DFT results

crystal  space group  method  result
Sb8Se9S3  P-1  r2SCAN+rVV10  mean Sb on-site force constant 101 N/m; mean Se on-site force constant 90 N/m; mean S on-site force constant 90 N/m
monoclinic CuAl  C2/m, monoclinic  r²SCAN  mean Cu on-site force constant 85 N/m; mean Al on-site force constant 126 N/m
orthorhombic CuRhSiS4  Imma, orthorhombic  r²SCAN  mean Cu on-site force constant 78 N/m; mean Rh on-site force constant 327 N/m; mean Si on-site force constant 191 N/m; mean S on-site force constant 197 N/m
Sr2ZnAsP  Cmc21  r2SCAN+rVV10  mean Sr on-site force constant 86 N/m; mean Zn on-site force constant 69 N/m; mean As on-site force constant 96 N/m; mean P on-site force constant 107 N/m
monoclinic Mg3TeSe2  Cc, monoclinic  r2SCAN+rVV10  mean Mg on-site force constant 92 N/m; mean Te on-site force constant 102 N/m; mean Se on-site force constant 108 N/m
FeAsTe  P21/c  r²SCAN  mean Fe on-site force constant 245 N/m; mean As on-site force constant 191 N/m; mean Te on-site force constant 180 N/m
tetragonal BaSr3Bi2O  I4mm, tetragonal  r2SCAN+rVV10  mean Ba on-site force constant 55 N/m; mean Sr on-site force constant 74 N/m; mean Bi on-site force constant 65 N/m; mean O on-site force constant 76 N/m
Hf3Ni4Sb2As2  I-42m  r²SCAN  mean Hf on-site force constant 212 N/m; mean Ni on-site force constant 149 N/m; mean Sb on-site force constant 202 N/m; mean As on-site force constant 132 N/m
rhombohedral VMoF6  R-3, rhombohedral  r2SCAN+U  mean V on-site force constant 396 N/m; mean Mo on-site force constant 420 N/m; mean F on-site force constant 133 N/m
hexagonal RbCa(CO3)F  P-62m, hexagonal  r²SCAN  mean Rb on-site force constant 35 N/m; mean Ca on-site force constant 158 N/m; mean C on-site force constant 898 N/m; mean O on-site force constant 381 N/m; mean F on-site force constant 70 N/m
cubic Ti3VN4  Pm-3m, cubic  r²SCAN  mean Ti on-site force constant 194 N/m; mean V on-site force constant 201 N/m; mean N on-site force constant 245 N/m
monoclinic ZnScMo3O8  Cc, monoclinic  r2SCAN+U  mean Zn on-site force constant 149 N/m; mean Sc on-site force constant 213 N/m; mean Mo on-site force constant 405 N/m; mean O on-site force constant 208 N/m